First-principles data

Ba3Zn9In2 (space group #71) by DFT-r2SCAN -> plasma frequency 3.41 eV, rms electron group velocity at EF 4.75 ×10⁵ m/s, resistivity–mean free path product (ρλ) 22.4 ×10⁻¹⁶ Ω m², smallest principal plasma frequency 2.87 eV, maximum plasma frequency 3.67 eV, resistivity–mean free path product along the best axis 18.4 ×10⁻¹⁶ Ω m²